[HSE] Zn3Be2S5 (#8): computed min. direct gap = 4.07 eV, D_calc = 3.55 g/cc, energy relative to the most stable decomposition products = 32 meV per atom
[r²SCAN] Sc4ZrAu5 (#12), (510) face: surface energy γ = 1.25 J/m^2
[r2SCAN+rVV10] Rb2ErCl5 (#62): E_f = -2.56 eV per atom
[Boltzmann equation in PET-MAD, on a structure that the potential relaxed and DFT didn't] ZnO (#216), temperature: 300: average lattice thermal conductivity at 300 K from the Boltzmann transport equation with a machine-learned potential = 64.95 W/mK, highest principal lattice thermal conductivity at 300 K from the Peierls–Boltzmann equation with a machine-learned force field = 64.95 W/mK, lattice thermal conductivity along the least conductive direction at 300 K (BTE, machine-learned potential) = 64.95 W/mK, ratio of κL along the most conductive direction to that along the least conductive at 300 K (Boltzmann transport, ML interatomic potential) = 1.00, isotopically pure mean κL at 300 K (MLIP, BTE) = 73.20 W/mK, mean frequency-normalised phonon linewidth at 300 K from MLIP-based Boltzmann transport = 0.63 % [observed: ZnO (wurtzite, P63mc): thermal conductivity = 0.54 W/(cm K) (300 K)]